Simulation summary

hydroxylated monoclinic ZrO2(-111), with 4.5 bridging OH per nm², Br atom (in Br3Zr; bonded to Zr, and to Zr of the surface) of the adsorbed product of the step O-H* + ZrBr4 → O-ZrBr3* + HBr, coverage 0.75 per nm²; r2SCAN ΔSCF on r2SCAN+rVV10 geometries (remark: its lab check passed, but had no case like this; the product may have lower forms); Br 3d5/2 core ionization energy (relative to the vacuum level of the surface with no adsorbate, calibrated using one experimental peak): 73.10 eV
Ru(0001), with a quarter layer of O in hcp hollows (2×2), Br atom (bonded to Ti, and to 2 Ru of the surface; Br-Ti 2.61 Å, Br-surface Ru 2.60 to 2.75 Å) of intact adsorbed TiBr4, coverage 0.99 per nm²; PBEsol ΔSCF on r2SCAN+rVV10 geometries (remark: its lab check passed, but had no case like this; partly dissociated, with a bond stretched by over 18%; at best metastable, as a reacted form is lower; a bond of the surface opens); BE(Br 3d5/2) relative to the Fermi edge with single-line experimental calibration: 69.47 eV
bare W(110), Br atom (bonded to 3 W of the surface; one of 2 alike) of reacted Br2 (split into 2 × Br (on W)), coverage 0.88 per nm²; RPBE ΔSCF on r2SCAN+rVV10 geometries (remark: its lab check passed, but had no case like this; other products may be lower); BE(Br 3d5/2) relative to the Fermi edge with single-line experimental calibration: 69.91 eV
Al2O3(0001) (α phase, clean surface), Br atom (bonded to Ti) of intact adsorbed TiBr4, coverage 0.73 per nm²; PBEsol ΔSCF on r2SCAN+rVV10 geometries (remark: its lab check passed, but had no case like this; partly dissociated, with a bond stretched by over 18%); Br 3d5/2 core ionization energy (relative to the vacuum level of the surface with no adsorbate, calibrated using one experimental peak): 73.69 eV